According to r2SCAN, lithiowodginite (LiTa<sub>3</sub>O<sub>8</sub>) has a static dielectric constant of 27. At the PBEsol+U level, CaIr2O6 [P-31m] shows a static dielectric constant of 22.